When LaN4Sr in C2 (partner: Cu(111), face: (1 0 -1)) is calculated with DFT-r2SCAN, the r²SCAN adhesion energy per unit area on copper (111) is 0.98 J/m².